Crystal, Case, Functional, Remark, "ΔrE relative to the infinitely separated molecule and glass, negative if exoergic [eV]"
amorphous Si42C10O64 cell representing H-free SiOC with 9 at.% C, "reaction Si-C + H2O → Si-OH + H-C of one molecule with one Si-C bond, at one 1.98 Å bond picked for a low product, with the attacked Si bonded to 3 O and 1 C, and the leaving C to 4 Si at angles of 108°, 108° and 120° to the bond", rev-vdW-DF2 on r²SCAN+rVV10 geometries, the same calculation in r2SCAN+rVV10 missed its lab check on reaction energies; the glass is a bond-switching model, -1.70